## initially adsorbate-free W(110) slab with Cl added at an areal density of 10.6 nm⁻², recoil ejection of WCl from the surface, single trajectory, recoil energy 10.86 eV, whole WCl group kicked along the outward surface normal, 10 W–W bonds to the surface, group's W atom 2.38 Å below the topmost atom, 0.85 nm² cell, 0 K
r2SCAN molecular dynamics results
outward normal displacement Δz of WCl at 181.91 fs: 3.52 Å
outward normal displacement Δz of WCl at 217.63 fs: 4.01 Å
outward normal displacement Δz of WCl at 257.82 fs: 4.51 Å
outward normal displacement Δz of WCl at 311.41 fs: 5.02 Å